Crystal; Space group; Theory; Mean distance from the Zr site to its first shell of neighbours [Å]
ZrSi2CGe2; #8; r2SCAN meta-GGA; 2.243